Li₃Ba₂TaN₄(001) surface (No. 15), 9.6 Å thick film
functional: DFT (PBEsol)
computed band gap Eg: 1.42 eV

TiMo₃Se₇Te (No. 1), neutral antisite molybdenum on the selenium sublattice (site 2 of 7), 24-atom simulation cell
functional: r2SCAN+rVV10
density of states within about 0.4 eV of the Fermi energy: 0.273 states/eV per atom